Relaxed structures from a DFT study of Zn on Hf's site near the interface of amorphous HfO2 on amorphous In3GaZn2O8

They can include metastable forms and reference structures, such as a clean host or a free molecule. Learned potentials proposed many of the starting structures, and made any amorphous part.

A periodic cell (Ga20Hf79In60O320Zn41, charge +1, net moment 1 μB), relaxed in HSE06:
520
Lattice="11 11 0 -11 11 0 0 0 26.6804" pbc="T T T"
O -5.815 14.452 0.06
In 1.678 9.288 0.17
O 4.361 5.959 0.333
In -9.325 9.355 0.29
O 4.308 16.796 0.306
O -8.28 11.336 0.403
O -6.838 11.228 0.528
O 5.011 11.097 0.56
Ga 0.808 4.072 0.716
O -7.511 8.371 0.655
O 3.442 8.383 0.708
Ga 0.835 15.046 0.716
O -0.588 5.362 0.824
In -1.332 12.761 0.946
O -0.482 16.382 0.915
In -1.478 2.004 1.086
O 0.342 7.797 1.091
Zn 5.054 12.94 1.118
O 0.458 18.79 1.097
O -4.343 9.961 1.202
Zn -6.205 12.958 1.176
O -3.993 5.307 1.408
Zn -4.209 7.354 1.397
Zn 6.934 7.479 1.435
O -3.933 16.407 1.404
O 7.485 9.706 1.451
O -2.252 7.469 1.617
O -2.099 18.388 1.558
In -1.236 9.349 1.755
In -1.37 20.415 1.819
O 1.917 5.124 1.887
O 0.745 10.227 1.876
In 1.949 11.963 1.902
O 0.58 13.552 1.883
O 1.933 16.035 1.942
O 0.526 2.695 1.981
In -6.253 9.577 2.041
In 4.82 9.584 1.958
O 0.674 21.206 2.011
In 3.656 6.632 2.113
Zn -5.202 15.163 2.087
In 3.64 17.532 2.07
Zn -3.858 11.487 2.224
In -2.143 5.345 2.337
Ga 0.737 6.495 2.38
O -1.872 11.244 2.407
Zn 7.218 11.4 2.357
In -9.268 11.998 2.36
O -4.651 13.301 2.45
In -2.11 16.26 2.358
Ga 0.719 17.429 2.366
O 9.246 11.463 2.511
O 3.571 13.191 2.46
O 6.483 13.299 2.482
Zn 5.926 15.14 2.453
O -7.551 13.199 2.621
O 5.384 7.71 2.748
O -1.9 3.287 2.805
O -5.672 7.64 2.757
O -1.86 14.167 2.769
O 3.112 10.462 2.961
O -7.929 10.399 3.128
Zn 3.022 3.945 3.307
O 4.628 5.094 3.333
O 2.092 7.406 3.254
Zn 3.001 14.853 3.282
O 2.108 18.312 3.256
O 4.598 16.053 3.441
O -0.513 5.97 3.607
O 5.764 10.736 3.568
O -5.271 10.772 3.61
O -0.515 16.974 3.64
In 1.539 9.304 3.717
In 1.495 20.165 3.767
O -0.714 9.095 3.886
Zn 4.21 11.886 3.877
Zn -3.37 13.48 3.929
O -0.781 20.111 3.932
In -0.029 3.505 4.025
Zn -6.794 11.893 3.963
Zn 7.725 13.463 4.009
In -0.034 14.339 4.008
O 0.643 1.343 4.322
O -3.103 5.669 4.254
O 0.597 12.268 4.301
O -3.097 16.641 4.25
In -1.122 11.109 4.504
In 5.769 6.565 4.625
In 9.917 11.141 4.551
In -5.279 6.615 4.665
In -1.808 7.421 4.658
In -1.791 18.384 4.679
O 1.824 4.108 4.763
O -3.764 8.144 4.832
O 1.814 14.991 4.759
O 7.251 8.107 4.855
O -3.023 11.72 4.919
O 7.983 11.702 4.964
In 6.606 9.937 5.342
In -4.415 9.97 5.343
O 3.422 12.329 5.522
O 3.816 6.921 5.65
O -7.57 12.354 5.607
O -1.224 3.712 5.66
O -3.966 14.11 5.681
O 7.043 14.123 5.71
O -1.213 14.698 5.651
O 3.793 17.915 5.689
O -9.2 9.248 5.804
O 1.828 9.312 5.761
Ga -2.94 4.69 5.875
Ga -2.925 15.658 5.861
In 2.569 16.259 6.222
In 2.594 5.303 6.27
O -4.7 5.554 6.35
O 4.713 9.726 6.326
In -9.5 12.117 6.305
In 1.478 12.091 6.251
O -4.702 16.526 6.343
O -6.295 9.713 6.374
O -1.128 7.899 6.541
Ga 3.339 8.474 6.518
O -0.4 11.006 6.519
O 10.638 11.03 6.535
Ga -7.673 8.462 6.567
O -1.138 18.902 6.565
Ga 4.217 11.415 6.924
In -3.387 12.444 6.935
Zn -5.513 14.595 6.89
Zn 5.483 14.611 6.89
Zn 0.281 9.153 6.973
Ga -6.772 11.401 6.992
In 7.588 12.435 6.983
Zn 0.265 20.148 7.009
O -3.566 10.378 7.2
O 7.421 10.366 7.215
O -5.443 12.573 7.417
O 5.532 12.58 7.4
O 3.825 4.276 7.516
O -2.218 5.303 7.484
O 0.995 5.514 7.508
O 3.815 15.281 7.502
O -2.216 16.287 7.476
O 0.997 16.505 7.493
In -0.445 3.973 7.686
In -0.44 14.958 7.669
O 0.824 2.249 7.948
Ga -1.874 7.039 7.947
O 2.7 11.273 7.92
O 0.825 13.229 7.915
O -8.308 11.265 7.964
Ga -1.868 18.015 7.957
O -1.933 2.309 8.07
O -1.937 13.306 8.069
Zn -4.656 6.065 8.179
O 2.813 8.094 8.245
Zn -4.655 17.046 8.168
O 2.816 19.09 8.299
In -0.724 11.562 8.564
In 10.272 11.573 8.585
O 7.522 7.54 8.747
O -3.482 7.564 8.737
O -4.677 15.076 8.817
O 6.317 15.09 8.805
O 0.458 9.749 8.857
O 0.44 20.756 8.881
Zn 1.459 6.72 9
Zn 1.461 17.705 8.993
In 7.011 9.638 9.09
In -3.982 9.669 9.085
O -0.612 7.016 9.291
O -0.6 18.009 9.3
Zn -5.57 12.336 9.44
Zn 5.406 12.315 9.42
Zn -8.887 12.917 9.387
Zn 2.116 12.912 9.354
In 2.594 9.768 9.527
In 4.3 4.455 9.565
In -8.425 9.766 9.565
O -5.99 10.401 9.575
O 5.007 10.383 9.573
In 4.29 15.464 9.552
O -1.976 10.035 9.734
O 9.007 10.039 9.746
O -3.708 12.255 9.736
O 7.276 12.277 9.712
In -2.983 14.356 9.749
In -2.995 3.373 9.751
O -0.976 4.229 9.8
O -5.738 6.411 9.843
O 5.26 6.408 9.834
O -0.967 15.226 9.796
O -7.028 13.444 9.9
O 3.97 13.452 9.882
O 2.652 5.647 10.256
Ga -0.514 8.793 10.259
O 2.649 16.655 10.265
Ga -0.524 19.791 10.277
O -0.595 1.187 10.534
O -0.578 12.188 10.514
O 1.308 8.027 10.706
O 2.312 11.434 10.741
O 1.308 19.041 10.729
Ga -1.209 5.899 10.783
O -8.7 11.433 10.775
Ga -1.204 16.893 10.788
In 6.996 7.037 10.985
In -4.002 7.055 10.994
In 3.774 7.168 11.139
In 3.776 18.178 11.138
O 1.638 2.951 11.199
O -3.002 5.265 11.162
O -4.37 9.067 11.152
O 6.624 9.05 11.158
In 8.487 11.586 11.245
O 1.648 13.955 11.189
O -2.993 16.257 11.168
O -1.848 7.655 11.331
In -2.477 11.576 11.251
O -1.847 18.653 11.334
O 3.555 9.133 11.537
Ga -5.845 10.124 11.535
Ga 5.147 10.115 11.539
In -0.401 3.021 11.585
O -7.433 9.14 11.554
In -0.39 14.018 11.574
O -2.495 2.702 11.767
Zn 0.753 11.374 11.841
O -2.482 13.698 11.77
Zn -10.268 11.374 11.858
In -7.447 12.905 11.939
In 3.561 12.908 11.918
O 4.04 4.054 12.11
In 2.027 4.775 12.107
O -0.205 9.68 12.085
O 4.045 15.063 12.104
In 2.033 15.772 12.116
O -0.216 20.68 12.104
O -0.132 5.224 12.169
O -5.581 11.874 12.228
O 5.421 11.868 12.214
O -0.122 16.228 12.173
O 5.404 6.734 12.547
O -5.595 6.751 12.56
In 1.321 8.316 12.782
In 1.315 19.323 12.802
Zn -2.946 4.212 12.901
Zn -2.955 15.199 12.906
O -2.954 10.684 13.011
O 8.044 10.693 13.016
In -1.882 8.792 13.086
In -1.892 19.793 13.089
O -0.163 1.518 13.171
O 2.597 6.587 13.163
O -0.161 12.514 13.153
O 2.601 17.597 13.185
Ga 4.969 5.084 13.273
Ga 4.99 16.085 13.261
O -8.36 12.006 13.6
O 2.632 12.01 13.567
O 5.199 9.844 13.664
O -5.792 9.852 13.687
O -4.608 15.092 13.805
O 6.398 15.073 13.786
O -0.301 7.488 13.859
O -0.306 18.488 13.869
O 1.246 3.937 13.958
Zn -5.126 8.046 14.017
Zn 5.867 8.039 13.974
O 1.243 14.937 13.963
O -3.267 7.734 14.099
O 7.727 7.744 14.112
Hf -4.634 11.407 14.202
Hf 6.374 11.388 14.211
Zn 3.376 10.365 14.331
O -1.798 4.597 14.41
Hf -0.022 5.581 14.372
Zn -7.608 10.362 14.366
O -1.802 15.601 14.413
Hf -0.022 16.579 14.372
O 2.242 8.762 14.648
Hf 1.208 2.045 14.689
O -8.771 8.772 14.68
Zn -1.189 11.726 14.689
Zn 9.802 11.751 14.708
Hf 1.206 13.027 14.683
O 4.32 5.292 15.01
O 4.343 16.294 15.003
O -5.785 12.926 15.099
O 5.23 12.906 15.088
Hf 3.139 6.997 15.347
Hf 3.165 17.978 15.32
O -10.476 10.979 15.408
O 0.517 10.957 15.384
O -2.905 11.431 15.361
O 8.102 11.406 15.398
Zn -2.698 6.714 15.566
Zn -2.71 17.709 15.572
O -0.545 2.448 15.666
O -6.113 7.999 15.705
O 4.908 7.961 15.677
O -0.551 13.435 15.658
O 1.494 5.909 15.813
Hf -5.176 14.899 15.772
Hf 5.851 14.869 15.758
O 1.496 16.94 15.823
O 5.874 10.736 16.174
O -5.114 10.775 16.208
O 2.476 13.382 16.231
O -0.983 5.944 16.255
O -7.828 10.677 16.349
O 3.133 10.711 16.292
O -8.516 13.345 16.252
O -0.989 16.939 16.255
Hf -1.741 3.87 16.428
O -3.998 5.409 16.372
O -3.505 13.798 16.357
O 7.508 13.776 16.375
Hf -1.742 14.854 16.42
O -4.042 16.441 16.395
Hf -9.625 9.736 16.654
Hf 1.377 9.737 16.676
Hf -6.637 12.223 16.844
Hf 4.365 12.194 16.836
O -3.367 7.923 17.065
O 7.666 7.918 17.079
Hf 5.835 8.913 17.199
O 2.502 7.815 17.261
O -0.177 8.275 17.337
Hf -5.165 8.959 17.27
Hf -3.192 11.902 17.279
Hf 7.825 11.896 17.323
O 4.702 14.374 17.333
O 2.527 18.817 17.285
O -6.335 14.402 17.362
O -0.179 19.275 17.367
O 0.166 4.111 17.593
Hf 0.675 6.408 17.641
O -1.502 10.673 17.644
O 0.153 15.106 17.59
Hf 0.621 17.382 17.64
O 9.532 10.664 17.668
Hf 2.032 3.293 17.929
Hf 2.022 14.294 17.916
O -2.347 4.628 18.222
O -1.761 13.062 18.246
O -2.352 15.642 18.207
O -1.732 2.047 18.257
Hf -3.909 6.004 18.336
Hf -1.925 8.788 18.301
O 5.966 12.245 18.31
O -5.027 12.303 18.314
O -5.699 7.325 18.392
O 5.337 7.36 18.438
Hf -3.899 17.009 18.359
Hf -1.929 19.801 18.353
O 4.526 9.867 18.527
O -3.741 10.043 18.502
O 7.259 10.018 18.516
O -9.621 10.613 18.491
O 1.292 10.667 18.472
O 2.219 5.163 18.718
O -6.394 9.798 18.732
O -7.599 12.867 18.72
O 3.377 12.872 18.663
O 2.203 16.186 18.7
O 0.906 2.11 19.097
O 0.895 13.108 19.114
Hf -0.443 0.526 19.23
Hf -7.49 8.055 19.171
Hf -0.549 11.538 19.259
O 6.01 15.787 19.342
Hf -0.919 3.65 19.413
Hf 3.658 8.13 19.411
Hf -5.775 13.999 19.449
Hf 5.265 13.971 19.418
Hf -0.942 14.663 19.424
O -4.944 15.755 19.375
O -0.284 5.88 19.495
O -2.631 7.165 19.467
O -0.323 16.843 19.505
O -2.63 18.173 19.5
O 1.452 18.685 19.703
O 1.555 7.702 19.764
O -0.884 9.394 19.914
Hf 5.917 10.691 20.025
O -0.941 20.477 20.007
Hf -4.763 10.961 20.138
Hf -8.37 11.565 20.111
Hf 2.49 11.655 20.058
O -4.212 13.274 20.532
O 6.83 13.399 20.51
Hf 1.563 5.771 20.631
Hf 1.527 16.754 20.622
O 3.672 17.67 20.645
O -1.11 1.876 20.702
O -2.236 4.46 20.735
O 3.677 6.544 20.685
O -8.052 9.558 20.713
O 4.519 12.008 20.702
O -1.147 12.98 20.696
O -2.301 15.468 20.733
O 2.72 9.711 20.755
O -6.432 12.03 20.805
O 5.076 9.025 20.905
O 0.517 3.994 21
O -3.018 10.863 21.015
O -10.219 11.107 20.987
O 0.622 11.168 20.995
O 0.513 14.986 21.011
Hf -1.678 6.32 21.12
O 4.272 14.658 21.087
Hf -1.685 17.311 21.139
Hf 0.693 9.057 21.192
O -6.658 14.72 21.196
Hf 0.793 20.022 21.184
O 7.343 10.614 21.381
O -5.164 9.546 21.601
O -8.659 12.94 21.655
O 2.312 12.886 21.701
O 0.127 6.956 21.886
O 0.133 17.945 21.869
Hf 0.377 2.147 22.033
O -2.965 7.565 22.043
Hf -3.527 14.438 21.982
Hf 7.502 14.465 21.981
Hf 0.335 13.128 22.056
Hf 4.401 16.439 22.147
O -2.934 18.601 22.083
O -4.586 5.158 22.338
Hf 4.408 5.521 22.293
O -4.572 16.183 22.423
O 2.279 5.628 22.549
Hf -2.973 9.531 22.465
O 2.292 16.607 22.486
Hf -6.926 9.029 22.591
Hf 3.897 9.176 22.584
Hf 8.272 9.514 22.638
Hf 4.171 13.124 22.621
O -0.892 9.363 22.728
Hf -6.867 13.222 22.689
O 1.954 8.576 22.845
O 2.038 19.507 22.787
O -0.698 20.347 22.769
O -6.901 11.109 22.881
O -2.156 5.334 23.08
O 4.301 11.041 23.122
O -2.105 16.377 23.075
O -6.086 7.266 23.188
O -4.827 13.321 23.25
O -2.094 2.618 23.281
O 4.789 7.425 23.277
O 6.222 13.342 23.262
O -2.136 13.619 23.262
O 0.461 0.755 23.639
O 4.046 15.013 23.582
O 4.038 4.056 23.734
O 0.546 11.651 23.681
O 0.454 3.285 23.784
Hf -3.803 6.578 23.75
Hf 1.343 6.871 23.801
O 0.418 14.221 23.789
Hf -3.692 17.592 23.786
Hf 1.363 17.84 23.794
O -2.497 10.876 24.145
O -3.797 8.632 24.156
O 7.346 8.65 24.248
O 8.689 10.892 24.235
Hf -1.276 4.201 24.524
O -7.836 12.661 24.523
O 3.196 12.795 24.511
Hf -1.271 15.186 24.531
Hf -0.595 10.232 24.58
Hf -0.401 21.186 24.631
O -7.078 9.21 24.657
Hf -3.478 12.684 24.702
Hf 7.595 12.702 24.661
O -0.067 5.902 24.894
O 3.71 9.271 24.853
O -0.044 16.868 24.905
O -5.288 5.726 24.966
O 5.754 5.868 24.99
O 6.201 11.205 24.994
O 2.852 17.285 24.971
O 2.819 6.369 25.056
Zn -6.799 11.093 25.093
O -4.902 11.255 25.111
Hf 1.24 1.908 25.155
O 0.502 8.499 25.205
Hf 1.165 12.859 25.234
O 0.636 19.423 25.202
Hf 4.173 11.164 25.275
O -2.619 6.275 25.445
O -3.003 14.539 25.438
O -2.918 3.496 25.526
Hf 3.862 15.356 25.549
O -2.567 17.28 25.484
Hf -6.509 7.419 25.562
Hf 4.515 7.501 25.583
Hf 3.834 4.5 25.679
Hf -3.757 9.81 25.924
Hf 7.405 9.901 26.047
O -10.487 11.221 26.113
O -0.143 11.502 26.139
O -0.381 2.944 26.198
O 2.158 3.555 26.228
O -1.762 9.168 26.246
O -0.409 14.088 26.183
O 2.164 14.501 26.231
O -1.602 20.175 26.2
Zn -4.245 4.688 26.272
Hf -1.017 7.098 26.298
Zn -4.123 15.847 26.259
O -4.827 8.088 26.398
O 5.261 14.192 26.378
Hf -0.909 18.112 26.351
O 6.069 8.387 26.54
O 2.387 11.34 26.492
O 8.137 11.948 26.583
O -2.959 11.987 26.58
